monoclinic HfO2 (space group No. 14), nearest-neighbor La_Hf–N_O pair, charge -1, spin 1/2, on the O site with 4 Hf at a mean 2.20 Å, about C1 symmetry, nucleus: O with 4 Hf at 2.11 to 2.32 Å, 2.58 Å from the atom with the most spin
functional: hybrid DFT (HSE06)
remark: this charge is never the stable one
isotropic ¹⁷O hyperfine constant A_iso: -15.0 MHz
A_dip(¹⁷O) (A∥ = A_iso + 2A_dip): -5.62 MHz
¹⁷O quadrupole coupling constant: -0.82 MHz
asymmetry parameter η: 0.85
atomic spin population (Voronoi partitioning): 0.032 electrons
s contribution to the site's PAW-sphere spin magnetisation: 0.002 electrons

beta-Ga2O3 (space group C2/m), Fe on Ga's site next to Sn on Ga's site, charge +1, spin 5/2, on the Ga site with 6 O at a mean 2.00 Å and the Ga site with 6 O at a mean 2.00 Å, about C1 symmetry, nucleus: O with 2 Ga at 1.84 to 1.95 Å and 1 Fe at 1.93 Å, 1.93 Å from the atom with the most spin
functional: hybrid DFT (HSE06)
isotropic ¹⁷O hyperfine constant A_iso: -13.5 MHz
A_dip(¹⁷O) (A∥ = A_iso + 2A_dip): -2.60 MHz
¹⁷O quadrupole coupling constant: 4.21 MHz
asymmetry parameter η: 0.70
atomic spin population (Voronoi partitioning): 0.154 electrons
s contribution to the site's PAW-sphere spin magnetisation: 0.008 electrons

anatase (TiO2), Zn_Ti, charge -1, spin 1/2, about C2v symmetry, nucleus: O with 3 Ti at 1.92 to 1.99 Å, 2.7 Å from the atom with the most spin, mean of 4 alike
functional: PBEsol on HSE06 geometries
remark: this charge is never the stable one
isotropic ¹⁷O hyperfine constant A_iso: -7.54 MHz
A_dip(¹⁷O) (A∥ = A_iso + 2A_dip): -10.1 MHz
¹⁷O quadrupole coupling constant: -1.09 MHz
atomic spin population (Voronoi partitioning): 0.064 electrons

ZrSiO4 (space group No. 141), nearest-neighbor V_O–V_O pair, charge -3, spin 1/2, about C1 symmetry, nucleus: O with 1 Si at 1.70 Å and 2 Zr at 2.10 to 2.20 Å, 3.8 Å from the atom with the most spin
functional: DD-PBE0 on HSE06 geometries
isotropic ¹⁷O hyperfine constant A_iso: -13.8 MHz
A_dip(¹⁷O) (A∥ = A_iso + 2A_dip): -1.76 MHz
atomic spin population (Voronoi partitioning): 0.012 electrons

α-quartz GeO2 (space group P3121), Hf on Ge's site next to a vacancy of O, charge +1, spin 1/2, about C1 symmetry, nucleus: O with 2 Ge at 1.74 to 1.78 Å, 1.78 Å from the atom with the most spin
functional: hybrid DFT (HSE06)
remark: this charge is never the stable one
isotropic ¹⁷O hyperfine constant A_iso: -29.0 MHz
A_dip(¹⁷O) (A∥ = A_iso + 2A_dip): -21.9 MHz
¹⁷O quadrupole coupling constant: -6.83 MHz
asymmetry parameter η: 0.88
atomic spin population (Voronoi partitioning): 0.122 electrons
s contribution to the site's PAW-sphere spin magnetisation: 0.004 electrons

rutile SnO2 (space group P42/mnm), F on O's site next to Zn on Sn's site, charge 0, spin 1/2, about Cs symmetry, nucleus: O with 2 Sn at 2.14 to 2.16 Å and 1 Zn at 2.30 Å, with the most spin
functional: hybrid DFT (HSE06)
isotropic ¹⁷O hyperfine constant A_iso: -51.2 MHz
A_dip(¹⁷O) (A∥ = A_iso + 2A_dip): -134 MHz
¹⁷O quadrupole coupling constant: -14.0 MHz
asymmetry parameter η: 0.39
atomic spin population (Voronoi partitioning): 0.922 electrons
s contribution to the site's PAW-sphere spin magnetisation: 0.013 electrons

cubic Y2O3 (space group Ia-3), Ge on Y's site next to N on O's site, charge +1, spin 1/2, on the Y site with 6 O at a mean 2.28 Å, about C1 symmetry, nucleus: O with 3 Y at 2.18 to 2.22 Å, 2.75 Å from the atom with the most spin
functional: PBEsol on HSE06 geometries
isotropic ¹⁷O hyperfine constant A_iso: -14.9 MHz
A_dip(¹⁷O) (A∥ = A_iso + 2A_dip): -17.8 MHz
¹⁷O quadrupole coupling constant: -1.78 MHz
atomic spin population (Voronoi partitioning): 0.116 electrons

m-ZrO2, nearest-neighbor Cl_O–F_i pair, charge +1, spin 1/2, on the O site with 3 Zr at a mean 2.09 Å, about C1 symmetry, nucleus: O with 4 Zr at 2.17 to 2.26 Å, 2.66 Å from the atom with the most spin
functional: DD-PBE0 on HSE06 geometries
remark: this charge is never the stable one
isotropic ¹⁷O hyperfine constant A_iso: -7.78 MHz
A_dip(¹⁷O) (A∥ = A_iso + 2A_dip): -4.23 MHz
¹⁷O quadrupole coupling constant: -0.80 MHz
atomic spin population (Voronoi partitioning): 0.023 electrons

HfZrO4 (space group No. 7), nearest-neighbor Sr_Hf–V_O pair, polar orthorhombic phase, Hf and Zr in alternate (001) planes, charge -1, spin 1/2, on the O site with 2 Hf and 1 Zr at a mean 2.11 Å, about C1 symmetry, nucleus: O with 2 Hf at 2.03 to 2.23 Å and 1 Zr at 2.15 Å, 4.03 Å from the atom with the most spin
functional: hybrid DFT (HSE06)
isotropic ¹⁷O hyperfine constant A_iso: -7.58 MHz
A_dip(¹⁷O) (A∥ = A_iso + 2A_dip): -1.93 MHz
¹⁷O quadrupole coupling constant: 1.63 MHz
asymmetry parameter η: 0.53
atomic spin population (Voronoi partitioning): 0.035 electrons
s contribution to the site's PAW-sphere spin magnetisation: 0.001 electrons

α-Al2O3 (space group No. 167), nearest-neighbor Ga_Al–La_Al pair, charge +1, spin 1/2, about C1 symmetry, nucleus: O with 3 Al at 1.87 to 2.00 Å and 1 O at 2.13 Å, with the most spin
functional: hybrid DFT (HSE06)
isotropic ¹⁷O hyperfine constant A_iso: -54.8 MHz
A_dip(¹⁷O) (A∥ = A_iso + 2A_dip): -95.0 MHz
¹⁷O quadrupole coupling constant: -9.34 MHz
asymmetry parameter η: 0.31
atomic spin population (Voronoi partitioning): 0.580 electrons
s contribution to the site's PAW-sphere spin magnetisation: 0.011 electrons

MgO (space group Fm-3m), F on O's site next to a vacancy of Mg, charge +2, spin 3/2, about C2v symmetry, nucleus: O with 5 Mg at 2.14 to 2.25 Å, with the most spin, mean of 2 alike
functional: r2SCAN on HSE06 geometries
remark: HSE06, which gave the structure, may spread the hole too far; in a test radical the isotropic part was over 25% off the all-electron value
isotropic ¹⁷O hyperfine constant A_iso: -24.9 MHz
A_dip(¹⁷O) (A∥ = A_iso + 2A_dip): -29.7 MHz

HfSiO4 (space group No. 141), V_Si, charge +2, spin 2, about Cs symmetry, nucleus: O with 1 O at 1.32 Å and 2 Hf at 2.27 to 2.81 Å, 5.44 Å from the atom with the most spin
functional: PBEsol on HSE06 geometries
remark: a lower, rearranged state exists; the state is in doubt
isotropic ¹⁷O hyperfine constant A_iso: -8.85 MHz
A_dip(¹⁷O) (A∥ = A_iso + 2A_dip): -16.8 MHz
¹⁷O quadrupole coupling constant: -12.2 MHz
atomic spin population (Voronoi partitioning): 0.536 electrons

α-quartz SiO2, nearest-neighbor C_Si–Hf_Si pair, charge +1, spin 1/2, about C1 symmetry, nucleus: O with 1 C at 1.30 Å and 1 Si at 1.69 Å, 2.74 Å from the atom with the most spin
functional: hybrid DFT (HSE06)
isotropic ¹⁷O hyperfine constant A_iso: -9.22 MHz
A_dip(¹⁷O) (A∥ = A_iso + 2A_dip): -2.23 MHz
¹⁷O quadrupole coupling constant: -8.93 MHz
asymmetry parameter η: 0.83
atomic spin population (Voronoi partitioning): 0.012 electrons
s contribution to the site's PAW-sphere spin magnetisation: 0.001 electrons

ZnO, nearest-neighbor Ag_Zn–Li_Zn pair, charge -1, spin 1/2, about Cs symmetry, nucleus: O with 3 Zn at 1.93 to 1.97 Å and 1 Ag at 2.09 Å, 2.09 Å from the atom with the most spin
functional: DD-PBE0 on HSE06 geometries
isotropic ¹⁷O hyperfine constant A_iso: -14.0 MHz
A_dip(¹⁷O) (A∥ = A_iso + 2A_dip): -17.0 MHz
¹⁷O quadrupole coupling constant: -0.90 MHz
atomic spin population (Voronoi partitioning): 0.097 electrons

hexagonal La2O3, nearest-neighbor Zr_La–O_i pair, charge +2, spin 1/2, about C1 symmetry, nucleus: O with 1 Zr at 2.10 Å, 1 O at 2.41 Å and 3 La at 2.52 to 2.57 Å, 2.41 Å from the atom with the most spin
functional: PBEsol on HSE06 geometries
isotropic ¹⁷O hyperfine constant A_iso: -15.9 MHz
A_dip(¹⁷O) (A∥ = A_iso + 2A_dip): -22.3 MHz
¹⁷O quadrupole coupling constant: -1.55 MHz
atomic spin population (Voronoi partitioning): 0.147 electrons